| Formula | Space group | System | Theory | Remark | Result |
|---|---|---|---|---|---|
| Ti2Rh6B | Fm-3m, No. 225 | r2SCAN structure | LAK + Boltzmann transport with a constant mean free path | not checked against measurements | Δρ⊥/ρ0 (orbital, averaged over three axes, Bλ = 100 T·nm) 0.85 %; Δρ⊥/ρ0 (orbital, averaged over three axes, Bλ = 1000 T·nm) 35 %; orbital LMR at B × MFP = 100 T nm (mean of three axes) 0.22 %; orbital LMR at B × MFP = 1000 T nm (mean of three axes) 5.2 % |
| amorphous InGaZnO4 of low density (5.53 g/cm³) | - | Zn atom (with a share of the trapped electrons; neighbours O at 1.91 and 2.03 Å; nearest metal Ga at 2.50 Å; 1.75 Å from the defect) at an O vacancy (charge 0; the missing O was bonded to 1 Ga and 3 Zn; nearest metals Zn at 1.7 Å, Ga at 1.8 Å, Zn at 2.2 Å, Zn at 3.3 Å and Zn at 3.5 Å) | r2SCAN ΔSCF | not checked against measurements; a learned potential made the glass | Zn 2p XPS binding energy shift vs. the mean over Zn atoms in the defect-free film 0.11 eV |
| Cu(111) (clean surface) | - | surface Cu atom (bonded to 9 Cu, and to Cl of the adsorbate; level with the adsorbate-free surface's top heavy atom; one of 3 alike) beside reacted ZnCl2 (split into ClZn (on Cu) and Cl (on Cu)), coverage 1.14 per nm² | r2SCAN on r2SCAN+rVV10 geometries | other products may be lower | ground-state Bader charge of Cu 0.14 e; Bader atomic charge q(Cu) in the core-hole final state, hole charge counted 0.64 e |
| Ni(CH2CHCH2)2* → Ni(CH2CHCH2)* + CH2CHCH2* over Ni-terminated δ-Ni2Si (100) (b < a < c) | - | - | optB88-vdW//rev-vdW-DF2 | the same calculation in rev-vdW-DF2 missed its lab check | transition-state energy relative to the adsorbed reactant 0.14 eV; ETS relative to the gas-phase reactant -2.57 eV |
| dissociation of adsorbed CH3CH(CH3)NCH2 into CH3CH(CH3)NCH* and H* on Si-terminated CoSi2(111) | - | - | harmonic transition-state theory on rev-vdW-DF2 | this method missed its lab check on barriers | log10(k1/s⁻¹), forward step, T = 200 °C 8.0; log10(k1/s⁻¹), forward step, T = 300 °C 9.0; log10(k1/s⁻¹), forward step, T = 400 °C 9.7; log₁₀(k_−1/s⁻¹), reverse step, per site with θ = 1 for each reacting adsorbate, T = 300 °C 5.7; log10 of the probability of reaction per surface impingement from the gas at 300 °C 0.0 |
| gaseous Mo(NtBu)2(NMe2)⁺ | - | singlet, cation of: bis(tert-butylimido)(dimethylamido)molybdenum | ωB97X-D3(BJ) | - | shortest centre–ligand Mo–N bond distance 1.708 Å; longest center-to-ligand Mo–N distance 1.903 Å; minimum N-Mo-N angle 105 degrees; largest ∠N–Mo–N 111 degrees |
| 4H-SiC | - | aluminum-carbon pair (Al_Si–C_i), 4H polytype, charge 0, spin 1/2, on the quasi-cubic site of Si, about Cs symmetry, nucleus: Si with 5 C at 1.84 to 1.98 Å, 1.98 Å from the atom with the most spin | PBEsol on HSE06 geometries | the isotropic part lacks core polarization | isotropic ²⁹Si hyperfine parameter A_iso 12.0 MHz; axial component b of the ²⁹Si hyperfine tensor (A∥ = a + 2b) 1.49 MHz |
| reaction dmbd* → CH3C(CH)C(CH2)CH3* + H* on Ru(0001) | - | dmbd: 2,3-dimethylbutadiene | optB88-vdW//rev-vdW-DF2 | not checked against measurements | surface reaction energy ΔE, each adsorbate in its own cell -0.37 eV |
| Co + Kr system (two neutral atoms in free space) | - | lowest electronic state found, head-on collision, by centre-of-mass energy | scalar-relativistic MP2 | not checked against measurements; less sure, as one determinant describes the pair poorly | turning-point distance for a collision energy of 1 eV 2.066 Å; turning-point distance for a collision energy of 3 eV 1.828 Å |
| gas-phase reaction RhCp(C2H4)(CO) → RhCp(C2H4) + CO | - | - | PBE0-D3(BJ) | - | Rh-L bond length in the reactant (L = leaving ligand, bound through C) 1.825 Å; overall Wiberg-Mayer bond order between the leaving ligand and the rest of the complex 1.09; relaxed force constant of the cleaved bond, before cleavage 344 N/m; Q_Bader(L), L = leaving ligand, reactant geometry -0.16 e; electronic dissociation energy to unrelaxed fragments 258 kJ/mol |
| slab model of the cubic HfO2 (111) surface (Fm-3m, free-standing, 3 cation layers) | - | bare, held to its symmetry | one-shot HSE06 on r2SCAN+rVV10 orbitals and geometries | not checked against measurements | polymorph energy of the bulk from which the slab was cut, measured from the monoclinic (P21/c) bulk 238.1 meV per cation |
| amorphous SiO2 with 4.1 OH per nm² | - | band of the antisymmetric Si-C stretch of CH3 bonded to Si (mixed with the rock of CH3 bonded to Si; skeletal bend at Si bonded to two C, N and O; one mode per cell) at the reacting site after the step O-H* + SiMe3(NMe2) → O-SiMe2(NMe2)* + CH4, 1.5 nm² cell | DFT (PBEsol) | not checked against measurements; one small patch, and a learned potential made the glass; the product may have lower forms | per-cell infrared absorption intensity for light polarized normal to the surface 0.3 km/mol |
| interstitial hydrogen in amorphous indium gallium oxide (In:Ga = 1:5) | - | 180-atom sample no. 1, Fermi level at the conduction band minimum, against ½H2 | HSE06 hybrid DFT | a learned potential made the glass; the activation energy is too high, to judge by measurements | E_form,min + E_mig (long-range), charge +1 0.98 eV |
| first transition state in the aqueous cleavage of the Nb-N bond of NbO(OH)2-NHNbO(OH)2 (a cluster model of the oxidised surface of a nitride of Nb) by HF2⁻ | - | 3 further explicit waters, etchant at 1 mol/L, a path on which the metal first binds the new group; at this point: Nb-F forms | ωB97M-V/SMD//B3LYP-D4 | - | WBI(Nb–N_leaving) 0.51; q_IAO(central Nb) 1.77 e; IAO atomic charge on the departing N atom -0.97 e; Wiberg index for the partially formed Nb-F bond 0.04 |
| wurtzite GaN | P63mc, No. 186 | oxygen at an interstitial site (O_i), net spin 1 μB at charge -1 and 0 μB at charge -2, in a metastable form at charge -2 | DD-r2SCAN | one charge is never the lowest (negative U); such values missed their lab check | E_abs for electron photoemission to the conduction band from q = -2 (vertical) 2.08 eV; vertical PL energy, valence band hole captured by the defect at q = -2 1.61 eV |
| the reaction Ir(acac)3* → Ir(CH3C(O)CC(CH3)O)(acac)2* + H* on Ir(111) precovered with 15.5 Si per nm² | - | 1.61 nm² cell, acac: acetylacetonate | harmonic transition-state theory on rev-vdW-DF2 | this method missed its lab check on clean surfaces' barriers; an adsorbed state may be short-lived | log₁₀(k_−1/s⁻¹), reverse step, per site with θ = 1 for each reacting adsorbate, T = 300 °C -6.6 |